formula & symmetry & system & theory & remark & result \\
\hline
monoclinic YScGa$_6$Al$_4$N$_{12}$ & C2, no. 5 & - & r2SCAN & - & mean electron effective mass 0.27 electron masses \\
tetragonal Cs$_2$SnCl$_4$Br$_2$(100) surface & I4/mmm, no. 139 & 15.0 Å thick film & N12 & doubtful: it includes the strain energy of another functional's geometry & surface energy 0.04 J/m² \\
tetragonal intermetallic HfTiAuCu(110) surface & P4mm, no. 99 & 11.6 Å thick film & r2SCAN & - & work function 4.41 eV \\
GaAl3P4 & Pmm2 & under -0.75% of biaxial strain in the (100) plane ({110} on the underlying cubic axes) & PBEsol0 & - & calculated widest gap near the Fermi level 2.749 eV; calculated gap between filled and empty levels 2.749 eV \\
TaW3 & Immm & (010) surface, 6.7 Å film & optB86b-vdW & doubtful: it includes the strain energy of another functional's geometry & surface energy 3.61 J/m² \\
intermetallic Zr$_2$NiZn$_3$ & - & (10$\bar{1}$0)-oriented film, ≈9-Å-thick layer with the outermost Zn substituted by Hg, indices in the ordered crystal's lattice basis & r2SCAN & doubtful & work function 3.82 eV \\
intermetallic La$_2$Zr$_3$Zn$_2$ & - & (11$\bar{2}$0)-oriented film, ≈8-Å-thick layer with the outermost La substituted by Lu, indices in the ordered crystal's lattice basis & r2SCAN & - & density of states within about 0.2 eV of the Fermi level 1.081 states/eV per atom \\
tetragonal intermetallic PtPd$_4$Ni$_4$ & I4/mmm, no. 139 & V$_{\mathrm{Ni}}$[0], 27-atom simulation cell & r2SCAN & - & mean outward shift of the defect site's first shell of neighbours -0.018 Å; largest shift of a host atom 0.035 Å \\
Pd & Fm-3m & Nb substituting for Pd, 1 in 27 & AM05 & doubtful: it includes the strain energy of another functional's geometry & substitution energy -2.86 eV \\
orthorhombic SrGeOSe$_2$ & P2$_1$2$_1$2$_1$, no. 19 & La$_{\mathrm{Sr}}$, 1/8 substitution & PBEsol & - & substitution energy 0.45 eV \\
Ti3AuC & Pm-3m & B substituting for C, 1 in 8 & r2SCAN & - & lattice constant a 4.173 Å; mean distance from the doped site to its 6 nearest neighbours 2.109 Å; change in volume per atom 0.687 % \\
rhombohedral intermetallic Pt$_3$Zn$_2$(0001) surface & R$\bar{3}$m, no. 166 & 10.6 Å thick film & r2SCAN & - & work function 5.07 eV \\
monoclinic intermetallic Ni$_4$CuAuAl$_{10}$ & C2, no. 5 & - & EAM (force field) & - & shear modulus (Hill average) 36.64 GPa; Young's modulus (Hill average) 97.69 GPa; highest zone-centre vibration of the computed cell 316.1 cm⁻¹; energy of mixing from Ni2CuAl5 and Ni2AuAl5 in the P2 structure -0.427 meV/atom; Poisson's ratio (Hill average) 0.333; longitudinal speed of sound in a polycrystal 5.288 km/s \\
hexagonal intermetallic CaPt$_2$ & P6$_3$/mmc, no. 194 & B$_{\mathrm{i}}$[0], 36-atom supercell, Pt-rich conditions & PBEsol & - & formation energy 1.14 eV \\
V3Mo5N8 & P-3m1 & neutral Mo vacancy (site 3 of 3), 32-atom cell, from the pure elements & r2SCAN & - & formation energy 1.37 eV \\
UBiTe & P4/nmm & neutral Bi vacancy, 24-atom cell & PBEsol & - & density of states within about 0.4 eV of the Fermi level 2.311 states/eV per atom; spin polarisation near the Fermi level 87.83 %; net spin moment of the cell 21.35 μB; largest spin moment on one atom 2.385 μB \\
rhombohedral intermetallic VCo$_3$(0001) surface & R$\bar{3}$m, no. 166 & 19.9 Å thick film & r2SCAN+rVV10 & doubtful & density of states within about 0.2 eV of the Fermi level 0.679 states/eV per atom; spin polarisation near the Fermi level -73.00 %; largest spin moment on one atom 1.757 μB \\
rhombohedral intermetallic BaPb$_3$(0001) surface & R$\bar{3}$m, no. 166 & 14.3 Å thick film & r2SCAN & - & work function 3.18 eV \\
tantalum molybdenum rhenium sulfide (TaMoReS$_6$) & - & V$_{\mathrm{S}}$[0] (next to 1 Re and 2 Ta) in a sheet, 27-atom simulation cell & vdW-DF3-opt1 & - & electron affinity 4.82 eV \\
rhombohedral ordered In$_{0.5}$Ga$_{0.5}$As(11$\bar{2}$0) surface & R$\bar{3}$m, no. 166 & 9.6 Å thick film & r2SCAN & - & work function 4.82 eV \\
rhombohedral intermetallic Co$_2$Pt$_2$Ni$_3$ & R3m, no. 160 & Cu$_{\mathrm{Ni}}$ (site 2 of 3), doped with 8.33% copper & r2SCAN & doubtful: differences from other cells or methods may come from unequal k-meshes, smearings or other settings & net spin moment of the cell 24.47 μB \\
Fe3Al4 & I4/mmm & Os substituting for Fe (9-fold site), 1 in 15 & r2SCAN & - & density of states within about 0.4 eV of the Fermi level 0.548 states/eV per atom; spin polarisation near the Fermi level -27.65 %; net spin moment of the cell 24.24 μB; largest spin moment on one atom 2.318 μB \\
orthorhombic intermetallic Sr$_3$Cu$_3$Zn$_8$ & Immm, no. 71 & - & LDA & doubtful: it includes the strain energy of another functional's geometry & formation energy -0.13 eV per atom \\
triclinic Cs$_2$Hg$_3$Ge$_2$S$_8$ & P$\bar{1}$, no. 2 & - & HSEsol & - & calculated band gap 2.84 eV \\